DFT results

LDA run on NiPd2Co (Pmmm, no. 47) finished: average DOS within approximately ±0.2 eV of the Fermi level = 1.246 states/eV per atom, average v_F = 2.747 10⁵ m/s, degree of spin polarisation around E_F = -67.84 %, highest spin magnetic moment among all atomic sites = 1.868 μB
PBE+D3(BJ) run on PbSn3O4 (Amm2), sheet, 2 layers finished: cleavage energy = 0.6 J/m²
HSE06@PBE run on Ga6Se5S, sheet finished: calculated widest band gap in the vicinity of the Fermi level = 2.857 eV, calculated HOMO-LUMO gap = 2.857 eV
optB88-vdW run on PtSnTe4 (P2/m, no. 10) finished: average DOS within approximately ±0.4 eV of the Fermi level = 0.416 states/eV per atom
LAK run on CuAl2 (P-3m1, no. 164), neutral Al on the Cu site (Al_Cu), supercell of 27 atoms, under aluminum-rich conditions (remark: doubtful: it includes the strain energy of another functional's geometry) finished: energy of formation = 0.4 eV
GGA-PBEsol run on Mn (Fm-3m), (001) surface, 13.8 Å film (remark: doubtful) finished: average DOS within approximately ±0.2 eV of the Fermi level = 1.610 states/eV per atom
GGA-PBE run on Hf2TiN3 (Immm), (001) surface, 14.2 Å film finished: average DOS within approximately ±0.2 eV of the Fermi level = 0.532 states/eV per atom
LDA run on MoSeTe (P3m1, no. 156), freestanding sheet, 1 layer thick finished: cleavage energy = 0.3 J/m²
HSE run on CdMgAsCl (P3m1, no. 156), (11-20) slab, slab thickness = 8.8 Å (remark: doubtful: the cells may differ in a second way, such as a distortion that only some of them made, so their differences needn't come from the stated change) finished: ionization energy = 5.8 eV
SevenNet-l3i5 (machine-learned potential) run on NbTaAsP (Pc, no. 7), (010) slab, slab thickness = 9.6 Å finished: surface energy σ = 1.5 J/m²
GGA-PBEsol run on Al2In2AuCo (R-3m, no. 166), (11-20) slab, slab thickness = 6.3 Å finished: workfunction = 4.4 eV
LDA run on W3S4Se2 (Cm) finished: calculated direct band gap = 1.453 eV
GGA-PBE run on NiCo2Si6 (Immm, no. 71), (100) slab, slab thickness = 7.6 Å finished: mean distance to the closest neighbouring atom = 2.319 Å, vertical distance between the film's topmost and bottommost nuclei = 5.878 Å, minimum atomic pair distance r_min = 2.289 Å
GGA-PBEsol run on CaF2, (010)-oriented slab, roughly 7 Å in thickness, outermost F sites occupied by Br finished: E_vac − E_CBM = 2.3 eV
GGA-PBEsol run on CaAl2Si2 (P-3m1), As substituting for Si, 1 in 12 finished: average DOS within approximately ±0.4 eV of the Fermi level = 0.143 states/eV per atom
GGA-PBE run on Ca5Sr (C2/m, no. 12) finished: E_form = 0.0 eV/atom